Simulation summary

Pb3S2Br2, film, in (001) orientation,, ≈8-Å-thick layer, indices in the ordered crystal's lattice basis by MS-B86bl → ionization energy 5.37 eV
orthorhombic potassium tin hydride KSnH(100) (Ama2, orthorhombic), d_slab = 11.7 Å by r2SCAN → ionization energy 2.87 eV
rhombohedral V3PO7(11-20) (R3m, rhombohedral), d_slab = 8.0 Å by HSE06 → ionization energy 5.80 eV
CsBi2F7 (Cmmm), (100) surface, 10.9 Å film by PBEsol → ionization energy 6.60 eV
orthorhombic ordered Mg0.2Zn0.8S0.8Se0.2(100) (Imm2, orthorhombic), d_slab = 5.8 Å by r2SCAN → ionization energy 5.86 eV
orthorhombic NaAgN2O4(100) (Fdd2, orthorhombic), d_slab = 9.6 Å by BLYP → ionization energy 5.31 eV
rhombohedral BaSrBiAt(11-20) (R3m, rhombohedral), d_slab = 5.0 Å by PBEsol → ionization energy 3.59 eV
rhombohedral CaTlTeI (R3m, rhombohedral), free-standing 2D crystal, number of layers: 2 by HISS (remark: doubtful) → ionization energy 6.60 eV
orthorhombic PbBiO2Cl(110) (Cmcm, orthorhombic), d_slab = 15.3 Å by LAK → ionization energy 5.53 eV
monoclinic ordered GaTe0.25Se0.25S0.5 (Pm, monoclinic), free-standing 2D crystal, 1-layer slab by r²SCAN+D3(BJ) (remark: doubtful) → ionization energy 5.54 eV
NaAsS2 (C2/c), (001) surface, 11.0 Å film by r2SCAN → ionization energy 5.26 eV
BaNiO2 (Cmcm), (100) surface, 14.1 Å film by HSE06 → ionization energy 4.37 eV
KTlS (P21/m), (100) surface, 16.7 Å film by vdW-DF3-opt1 → ionization energy 3.57 eV
monoclinic ordered In1.5Ga0.5NAs(010) (Cm, monoclinic), d_slab = 3.8 Å by r2SCAN → ionization energy 5.51 eV
tetragonal PuOCl (plutonium oxychloride) (P4/nmm, tetragonal), (100) surface, d_slab = 3.9 Å by HSE06 → ionization energy 5.25 eV
Sr4CaO5 (I4/m), (110) surface, 22.6 Å film by PBEsol → ionization energy 3.46 eV
cubic ordered Rb0.5K0.5Cl(110) (Fm-3m, cubic), d_slab = 8.1 Å by PBEsol → ionization energy 5.48 eV
rhombohedral ordered Cd0.6Hg0.4S0.4Te0.6(11-20) (R3m, rhombohedral), d_slab = 4.4 Å by PBEsol → ionization energy 5.38 eV
monoclinic ZnMoO4 (zinc molybdate) (C2/c, monoclinic), free-standing 2D crystal, number of layers: 2 by HISS → ionization energy 9.51 eV
tetragonal Tl2MnCl2Br4(101) (I4/mmm, tetragonal), d_slab = 22.8 Å by HISS → ionization energy 7.61 eV
orthorhombic Ga3PAs2(110) (C222_1, orthorhombic), d_slab = 5.3 Å by r2SCAN (remark: doubtful: the cells may differ in a second way, such as a distortion that only some of them made, so their differences needn't come from the stated change) → ionization energy 4.94 eV
KZnP, (11-20) film, about 8 Å thick by LDA → ionization energy 3.96 eV
monoclinic beryllium zinc sulfide BeZnS2(11-20) (Cm, monoclinic), d_slab = 3.6 Å by WC → ionization energy 6.55 eV
tetragonal copper chromium selenide Cu2CrSe4 (I-42m, tetragonal), free-standing 2D crystal, number of layers: 2 by rVV10 → ionization energy 5.04 eV